Simulation summary

With HSE06, we obtain for ZrRuP in Pnma (r2SCAN structure, axes b < a < c) a product ρλ of resistivity and mean free path (constant mean free path, along a) of 21.3 ×10⁻¹⁶ Ω m², a product ρλ of resistivity and mean free path (constant mean free path, along b) of 19.5 ×10⁻¹⁶ Ω m², a product ρλ of resistivity and mean free path (constant mean free path, along c) of 14.4 ×10⁻¹⁶ Ω m² and a product ρλ of resistivity and mean free path (constant mean free path, from the conductivity's mean over directions) of 17.9 ×10⁻¹⁶ Ω m². Calculations on an O atom (in C5H2F6O2; bonded to C, and to Si of the surface; accepting an H bond from O) of reacted hexafluoroacetylacetone (enol) (turned into C6H5F6O2 (with CH3 from the slab, on Si)) on α-cristobalite SiO2(101) surface with 2.4 OSi(CH3)3 and 2.4 OH groups per nm² (coverage 0.61 per nm²) with HSE06 ΔSCF on r²SCAN+rVV10 geometries (remark: not checked against measurements; one of several forms of this termination; other products may be lower) yield a core-level O 1s binding-energy shift (relative to O bonded to C in gaseous Hhfac) of -1.57 eV.